{"compound": "(001)-oriented Ni3Ti2 surface", "space_group": "Cmcm", "system": "4.3 Å film", "method": "HSE06", "theoretical band gap [eV]": 0.0}